HSE06-D3(BJ)//r²SCAN+rVV10 predicts that an inhibitor layer of butyl(dimethylamino)dimethylsilane (bound by SiMe2(nBu)(NMe2) + H* → SiC6H15* + C2H7N) on amorphous Al2O3 with 7.2 OH per nm² (1.11 nm² cell) (remark: r2SCAN+rVV10 missed its lab check on layers' densities and losses; one patch of a glass that a learned potential made; the slab has a lower form) has a saturation coverage θ_sat (filled until no sites remain or further molecules gain over 0.5 eV less than the first) of 2.7 molecules per nm².

ωB97M-V//r²SCAN+rVV10 predicts that an inhibitor layer of trichloro(propyl)silane (bound by Si(nPr)Cl3 + H* → SiC3H7Cl2* + HCl) on a-Si3N4 with an areal density of 4.3 per nm² for NH2 and 4.3 per nm² for NH (slab cell with a surface area of 1.16 nm²) (remark: r2SCAN+rVV10 missed its lab check on layers' densities and losses; one patch of a glass that a learned potential made; sensitive to the site; the slab has a lower form) has a saturation coverage θ_sat (filled until no sites remain or further molecules gain over 0.8 eV less than the first) of 2.6 molecules per nm².

r²SCAN+rVV10 predicts that an inhibitor layer of butylsilane (bound by SiH3(nBu) → SiC4H11* + ½ H2) on pristine TiN(100) (slab cell with a surface area of 1.78 nm²) (remark: this method missed its lab check on layers' densities and losses; its electronic state is in doubt; the full layer is unfavourable at 200 °C and 100 Pa) has a saturation coverage θ_sat (filled until no sites remain or further molecules gain over 0.5 eV less than the first) of 5.6 molecules per nm².

optB88-vdW//r²SCAN+rVV10 gives an inhibitor layer of (dimethylamino)trimethylsilane (bound by SiMe3(NMe2) → SiC3H9* + C2H6N*) on Mo(110)-(2×1)-O (0.5 ML, threefold hollow sites) (slab cell with a surface area of 1.82 nm²) (remark: r2SCAN+rVV10 missed its lab check on layers' densities and losses; sensitive to the site) a saturation coverage θ_sat (filled until no sites remain or further molecules gain over 0.6 eV less than the first) of 1.1 molecules per nm².

ωB97M-V//r²SCAN+rVV10 predicts that an inhibitor layer of 3-hexyne (bound by hexyne + H* → C6H11*) on amorphous Ta2O5 with 4.7 OH per 100 Å² of surface (slab cell with a surface area of 1.27 nm²) (remark: r2SCAN+rVV10 missed its lab check on layers' densities and losses; one patch of a glass that a learned potential made; the slab has a lower form; this layer may not form) has a saturation coverage θ_sat (filled until no sites remain or further molecules gain over 0.6 eV less than the first) of 3.9 molecules per nm².

HSE06-D3(BJ)//r²SCAN+rVV10 gives an inhibitor layer of butanal (bound by butanal + H* → C4H9O*) on Si(100)-2×1:H, with a single H on every dimer atom (slab cell with a surface area of 1.18 nm²) (remark: r2SCAN+rVV10 missed its lab check on layers' densities and losses; this layer may not form) a saturation coverage θ_sat (filled until no sites remain or further molecules gain over 0.5 eV less than the first) of 5.9 molecules per nm².

ωB97M-V//r²SCAN+rVV10 predicts that an inhibitor layer of butyltrihydroxysilane (bound by Si(nBu)(OH)3 → SiC4H11O3* + H*, opening a bond of the surface) on methylated a-SiO2 representing SiOCH, with surface densities of 2.8 nm⁻² for Si-CH3 and 1.4 nm⁻² for OH (slab cell with a surface area of 1.45 nm²) (remark: r2SCAN+rVV10 missed its lab check on layers' densities and losses; one patch of a glass that a learned potential made; the slab may have a lower form) has a saturation coverage θ_sat (filled until no sites remain or further molecules gain over 0.5 eV less than the first) of 2.8 molecules per nm².

r²SCAN+rVV10 gives an inhibitor layer of phenol (bound by phenol → C6H5O* + ½ H2) on Cu(111) (clean surface) (slab cell with a surface area of 1.48 nm²) (remark: this method missed its lab check on layers' densities and losses; the full layer is bonded otherwise than a lone molecule) a saturation coverage θ_sat (filled until no sites remain or further molecules gain over 0.5 eV less than the first) of 4.7 molecules per nm².

RPBE//r²SCAN+rVV10 predicts that an inhibitor layer of 1-octanethiol (bound by OctSH → C8H17S* + ½ H2) on W(110) (clean surface) (slab cell with a surface area of 1.48 nm²) (remark: r2SCAN+rVV10 missed its lab check on layers' densities and losses) has a saturation coverage θ_sat (filled until no sites remain or further molecules gain over 2.0 eV less than the first) of 6.1 molecules per nm².

optB88-vdW//r²SCAN+rVV10 predicts that an inhibitor layer of benzotriazole (bound by benzotriazole → C6H5N3*) on Ru(0001) (clean surface) (slab cell with a surface area of 1.57 nm²) (remark: r2SCAN+rVV10 missed its lab check on layers' densities and losses) has a saturation coverage θ_sat (filled until no sites remain or further molecules gain over 2.1 eV less than the first) of 2.5 molecules per nm².

HSE06-D3(BJ)//r²SCAN+rVV10 gives an inhibitor layer of butanoic acid (bound by nPrCOOH + OH* → C4H7O2* + H2O) on amorphous HfO2 with 6.7 OH per nm² (1.19 nm² cell) (remark: r2SCAN+rVV10 missed its lab check on layers' densities and losses; one patch of a glass that a learned potential made) a saturation coverage θ_sat (filled until no sites remain or further molecules gain over 1.0 eV less than the first) of 5.0 molecules per nm².

r²SCAN+rVV10 gives an inhibitor layer of butanethiol (bound by BuSH + OH* → C4H9S* + H2O) on model native oxide of Cu: Cu2O(100), bridging OH coverage 5.6 per nm² (slab cell with a surface area of 1.43 nm²) (remark: this method missed its lab check on layers' densities and losses) a saturation coverage θ_sat (filled until no sites remain or further molecules gain over 0.5 eV less than the first) of 5.6 molecules per nm².

optB88-vdW//r²SCAN+rVV10 gives an inhibitor layer of bis(dimethylamino)dimethylsilane (bound by SiMe2(NMe2)2 → SiC6H17N2* + ½ H2) on bare Pt(111) (1.67 nm² cell) (remark: r2SCAN+rVV10 missed its lab check on layers' densities and losses; another form might fill its gaps) a saturation coverage θ_sat (filled until no sites remain or further molecules gain over 1.2 eV less than the first) of 1.2 molecules per nm².